Computed values

Calculations on Mg2SiSe4 [I-4] with r2SCAN+rVV10 (remark: no self-trapped carrier was found) yield an EST (hole) of 0.00 eV.
Calculations on orthorhombic beryllium silicon nitride with r2SCAN yield an EST (hole) of 0.15 eV and a depth of the hole polaron level of 1.29 eV.
With r2SCAN+rVV10, we obtain for AgAl(CO3)(OH)2 [Imma] an EST (hole) of 0.98 eV and a depth of the hole polaron level of 2.34 eV.
With r2SCAN+rVV10, we obtain for cadmium(II) chloride (CdCl2) [P-3m1] an EST (hole) of 0.55 eV and a depth of the hole polaron level of 2.13 eV.
Calculations on calcite-type aluminum orthoborate [R-3c] with r2SCAN yield an EST (hole) of 0.62 eV and a depth of the hole polaron level of 1.91 eV.
Calculations on (N2O)(PF5)7 [P3m1] with r2SCAN+rVV10 yield an EST (hole) of 0.49 eV and a depth of the hole polaron level of 1.21 eV.
Calculations on Cu2MgHfO4 [Pnnm] with r2SCAN yield an EST (hole) of 0.19 eV and a depth of the hole polaron level of 0.53 eV.
Calculations on H3O9P5 [P-1] with r2SCAN+rVV10 yield an EST (hole) of 0.55 eV and a depth of the hole polaron level of 1.55 eV.
Calculations on O9Si3Te [P63/m] with r2SCAN yield an EST (hole) of 0.64 eV and a depth of the hole polaron level of 1.99 eV.
Calculations on F2HO6RbTe2 [P1] with r2SCAN+rVV10 yield an EST (hole) of 1.40 eV and a depth of the hole polaron level of 2.87 eV.
With r2SCAN, we obtain for Sn(PO4)(OH)·H2O [P21/c] an EST (hole) of 1.35 eV, a depth of the hole polaron level of 2.97 eV and a STH level depth on oxygen of 2.97 eV.
With r2SCAN+rVV10, we obtain for SiH2S [Amm2] (remark: no self-trapped carrier was found) an EST (hole) of 0.00 eV.
Calculations on SrSn3O4 [P-62c] with r2SCAN (remark: no self-trapped carrier was found) yield an EST (hole) of 0.00 eV.
Calculations on CuLiN16Na14O16Si16 [P1] with r2SCAN yield an EST (hole) of 2.03 eV and a depth of the hole polaron level of 3.35 eV.
Calculations on beryllium tungstate (BeWO4) [F-43m] with r2SCAN yield an EST (hole) of 0.41 eV and a depth of the hole polaron level of 0.99 eV.
Calculations on Cs3Mg3CH3Br8 [Ama2] with r2SCAN+rVV10 yield an EST (hole) of 1.26 eV and a depth of the hole polaron level of 2.82 eV.
With r2SCAN+rVV10, we obtain for F3H2NZn2 [Cmcm] an EST (hole) of 0.94 eV and a depth of the hole polaron level of 2.24 eV.
Calculations on cristobalite-type boron phosphate [I-4] with r2SCAN yield an EST (hole) of 1.02 eV and a depth of the hole polaron level of 2.60 eV.
With r2SCAN+rVV10, we obtain for Rb8HBr4F3 [R-3m] an EST (hole) of 0.71 eV and a depth of the hole polaron level of 1.55 eV.
With r2SCAN+rVV10, we obtain for Cs2H2SSe [P4/m] an EST (hole) of 0.53 eV and a depth of the hole polaron level of 1.91 eV.
Calculations on B2O5Si [C2] with r2SCAN yield an EST (hole) of 0.86 eV and a depth of the hole polaron level of 2.27 eV.
Calculations on Al8F3Ga7H2K15NO28 [P1] with r2SCAN yield an EST (hole) of 0.87 eV and a depth of the hole polaron level of 2.08 eV.
Calculations on HfO6Pb2Sn [R3] with r2SCAN yield an EST (hole) of 0.40 eV and a depth of the hole polaron level of 1.26 eV.
With r2SCAN+rVV10, we obtain for Na2Si25C24H15I [P1] an EST (hole) of 0.99 eV and a depth of the hole polaron level of 1.91 eV.
With r2SCAN+rVV10, we obtain for InSSe [P21/c] (remark: no self-trapped carrier was found) an EST (hole) of 0.00 eV.
With r2SCAN, we obtain for double perovskite barium zinc tungstate an EST (hole) of 0.47 eV and a depth of the hole polaron level of 1.59 eV.
Calculations on AlKO4Si [I-4] with r2SCAN yield an EST (hole) of 0.80 eV, a depth of the hole polaron level of 2.08 eV and a STH level depth on oxygen of 2.08 eV.
Calculations on Li2MgBr4 [Fmmm] with r2SCAN+rVV10 yield an EST (hole) of 0.60 eV, a depth of the hole polaron level of 1.91 eV and a self-trapped hole (STH) migration energy of 0.10 eV.
With r2SCAN, we obtain for AlCl3K4Mg3STe4 [P1] an EST (hole) of 0.88 eV and a depth of the hole polaron level of 1.43 eV.
With r2SCAN, we obtain for Cl3Mg2S2 [C2] an EST (hole) of 1.02 eV and a depth of the hole polaron level of 1.64 eV.
Calculations on Ge2KNaO5 [P21/c] with r2SCAN yield an EST (hole) of 1.16 eV and a depth of the hole polaron level of 2.64 eV.
With r2SCAN, we obtain for strontium aluminate (SrAl2O4) [P21/m] an EST (hole) of 0.76 eV and a depth of the hole polaron level of 2.31 eV.